DFT results

[PET-OMAD-S (machine-learned potential)] orthorhombic W2MoS6O3 (space group Cmmm, No. 65) (remark: doubtful: the cell and its end members may not have kept one structure): mixing energy relative to W2MoO9 and W2MoS9 in the Cmmm structure = -2.883 meV atom⁻¹
[PET-MAD-S 1.6 (machine-learned potential)] orthorhombic W2MoS3O6 (space group Cmmm, No. 65) (remark: doubtful: the cell and its end members may not have kept one structure): mixing energy relative to W2MoO9 and W2MoS9 in the Cmmm structure = 224.2 meV atom⁻¹